Calculated properties

formula, symmetry, method, DOS at EF [per eV per atom]
tetragonal Ti5ZnAl2, "I4/mmm, tetragonal", r2SCAN meta-GGA, 0.97
monoclinic Ca3Ag2Zn4, "C2/m, monoclinic", r2SCAN meta-GGA, 0.57
rhombohedral Co6Ni8Pt, "R-3, rhombohedral", r2SCAN meta-GGA, 1.02
orthorhombic Ag5In, "Cmmm, orthorhombic", r2SCAN meta-GGA, 0.28
tetragonal V2CrCoIr2Al2, "P-4m2, tetragonal", r2SCAN meta-GGA, 0.37
ScCu4Si2, P42/mnm, r2SCAN meta-GGA, 0.35
tetragonal Hf2TiFe3, "P4/mmm, tetragonal", r2SCAN meta-GGA, 0.31
tetragonal Sc4GeCAs, "I4mm, tetragonal", r2SCAN meta-GGA, 0.64
triclinic MnNi2Ir6, "P-1, triclinic", r2SCAN meta-GGA, 0.88
tetragonal RbAmSe4, "P4/nbm, tetragonal", r2SCAN+rVV10, 0.35
Fe6Al5, C2/m, r2SCAN meta-GGA, 0.39
Ca2Rh5ZnSi2, P4/mbm, r2SCAN meta-GGA, 0.35